Formula, Symmetry, Theory, Remark, ΔH_f [eV atom⁻¹]
β-OsP4, P-1, r²SCAN, -, -0.47
AlGaTe5, "I-4, no. 82", GGA-PBEsol, -, -0.25
palladium phosphide sulfide, "P2_13, no. 198", LDA, doubtful: it includes the strain energy of another functional's geometry, -0.53
Cu6InSn, "P-6m2, no. 187", r2SCAN+D3(BJ), -, 0.01
Ag4AlGa, Pmc21, GGA-PBEsol, -, -0.07
AuCu2Sn3, "R-3, no. 148", PET-OMat-S (machine-learned potential), -, -0.09
Cs3Ag2Cl3Br2, "I4/mmm, no. 139", HSE06, -, -1.46
FrNaH2, P4/nmm, GGA-PBEsol, -, -0.17
SrAg2S2, "P-3m1, no. 164", LAK, doubtful: it includes the strain energy of another functional's geometry, -1.11
NiBiO4, "I4_1md, no. 109", r²SCAN, -, -0.90
Ca2Ni2Ge, "C2/c, no. 15", SevenNet-l3i5 (machine-learned potential), -, -0.44
ScNaV2O7, "C2, no. 5", HSE06, -, -2.79
YGa3Cu4O8, "C2/m, no. 12", r²SCAN, -, -1.72
HfTi5In6, Immm, SevenNet-l3i5 (machine-learned potential), -, -0.18
Pb6SSe3Te2, "C2/m, no. 12", HSE06, doubtful: it includes the strain energy of another functional's geometry, -0.53
Au5Al, "P-62m, no. 189", r²SCAN, doubtful: it includes the strain energy of another functional's geometry, -0.13